DFT results

MEAM (force field) predicts that Fe6 Mn1 (C2/m, no. 12) (+3% uniaxial deformation along [010]) (remark: not the ground state) has a cell volume per atom of 11.9 Å^3/atom.